Calculated properties

crystal, symmetry, case, method, remark, result
KSrMg₄, F4̄3m, -, mBEEF, doubtful, density of states N(E) averaged over approximately EF ± 0.2 eV 0.735 states/eV per atom
TiTaMoAl, Pmmm, -, rMS-RPBEl, -, density of states N(E) averaged over approximately EF ± 0.2 eV 0.843 states/eV per atom; ⟨vF⟩ 3.306 10⁵ m/s
ScLa2, C2/c, -, optB88-vdW, -, density of states N(E) averaged over approximately EF ± 0.2 eV 1.694 states/eV per atom
AlPd₂, I4/mmm, on the lattice of AlAu2, HISS, -, density of states N(E) averaged over approximately EF ± 0.2 eV 0.317 states/eV per atom; ⟨vF⟩ 9.645 10⁵ m/s
In₃Al₂N₄As, R3m, -, MS-B86bl, doubtful, density of states N(E) averaged over approximately EF ± 0.2 eV 0.055 states/eV per atom
Y₂AsBi, P4/nmm, -, r²SCAN, -, density of states N(E) averaged over approximately EF ± 0.2 eV 0.186 states/eV per atom
Ca2IrZnC, P4/mmm, -, vdW-DF-cx, -, density of states N(E) averaged over approximately EF ± 0.2 eV 0.428 states/eV per atom
Cu₅Ge, Cmmm, on the lattice of Cu5Si, PBEsol+D3(BJ), -, density of states N(E) averaged over approximately EF ± 0.2 eV 0.299 states/eV per atom